Pd8SbSe2 [C2/m], (110) surface plane, t_film = 7.7 Å by HSE06 => density of states within about 0.2 eV of the Fermi level 0.370 states/eV per atom
YAuSi [P-6m2], (11-20) surface plane, t_film = 4.3 Å by MS1 => density of states within about 0.2 eV of the Fermi level 0.810 states/eV per atom
Fe5Co4Ni [P4/m], (110) surface plane, t_film = 8.8 Å by r²SCAN => density of states within about 0.2 eV of the Fermi level 0.595 states/eV per atom, spin polarisation near the Fermi level -50.69 %, largest spin moment on one atom 3.294 μB
Pd4AuIn [C2/m], (100) surface plane, t_film = 16.8 Å by vdW-DF-C09 (remark: doubtful) => density of states within about 0.2 eV of the Fermi level 0.488 states/eV per atom